Formula & Symmetry & System & Theory & Remark & Result & observed \\
\hline
monoclinic K$_{2}$CoF$_{2}$Br$_{2}$ & C2/m & - & PBEsol & - & formation energy -1.78 eV/atom & - \\
PtS & P42/mmc & Si substituting for S, 1 in 16 & SCAN+rVV10 & doubtful: it includes the strain energy of another functional's geometry & substitution energy 2.13 eV & - \\
zinc aluminate spinel & Fd$\bar{3}$m & Hf incorporated on the Al sublattice, 1 in every 16 substituted & r2SCAN & - & calculated widest gap near the Fermi level 4.483 eV; calculated gap between filled and empty levels 0.000 eV & - \\
monoclinic Y$_{2}$Hf$_{2}$N$_{3}$ (010) & C2/m & 5.0 Å thick film & PBEsol & - & work function 3.05 eV & - \\
Ca2CdBi2 & Cmc21 & (100) surface, 4.7 Å film & HSE03+SOC & - & calculated smallest direct gap 0.617 eV & - \\
rhombohedral Ta$_{3}$V$_{3}$Rh$_{2}$ & R32 & - & r²SCAN+SOC & - & density of states within about 0.2 eV of the Fermi level 0.658 states/eV per atom & - \\
trigonal ordered Cd$_{0.75}$Hg$_{0.25}$Te (11$\bar{2}$0) & P3m1 & 11.5 Å thick film & HSE06 & - & calculated smallest direct gap 1.853 eV & Cd0.75Hg0.25Te (alloy, F-43m): optical gap 1.15 eV (film, electrodeposited as x = 0.72, annealed at 300 C with Hg loss, optical absorption) \\
SrCaMo2O8 & I-4 & - & PET-OMat-S (machine-learned potential) & - & bulk modulus 68 GPa & - \\
hexagonal ordered Ba$_{0.5}$Sr$_{0.5}$O & P$\bar{6}$m2 & - & r2SCAN & - & formation energy -2.84 eV/atom & - \\
inverse Heusler Fe$_{2}$CoGe & - & Zr incorporated on the Co sublattice, 1 in every 8 substituted & OFR2 & doubtful & net spin moment of the cell 41.69 μB & - \\
orthorhombic Au$_{2}$Zn$_{3}$ (100) & Fdd2 & 6.9 Å thick film & PBEsol & - & calculated band gap 0.00 eV & - \\
cubic PtSbAs & P2$_{1}$3 & neutral Sb on the As site, vs. pure elements, 48 atoms/cell & HSE06 & doubtful: it includes the strain energy of another functional's geometry & formation energy 0.15 eV & - \\
In & P63/m & (11-20) surface, 8.8 Å film & HSE06 & - & calculated band gap 0.00 eV & bulk In (I4/mmm): band gap 0 eV (a metal, no gap) \\
tetragonal Ti$_{2}$Si & I4/mcm & - & HSE06 & - & density of states within about 0.4 eV of the Fermi level 0.365 states/eV per atom & - \\
BiSb3Se4Te2 & Cm & Cl substituting for Se (site 2 of 4), 1 in 12 & optB88-vdW & doubtful: it includes the strain energy of another functional's geometry & substitution energy -0.43 eV & - \\
monoclinic La$_{2}$AlSi (010) & P2$_{1}$/m & 12.2 Å thick film & PET-MAD-S 1.6 (machine-learned potential) & - & surface energy 1.06 J/m2 & - \\